First-principles data

BaPa$_2$O$_6$ in No. 123 by r²SCAN => net moment 0.00 μB per atom
Rb$_6$NaSbTe in No. 44 by r²SCAN => energy of formation -0.56 eV per atom
CsPd$_2$F$_5$ in No. 74 by GGA-PBE => net moment 0.00 μB per atom
MnNi$_2$Be$_2$ in No. 123 by r²SCAN => volume 9.8 Å³ per atom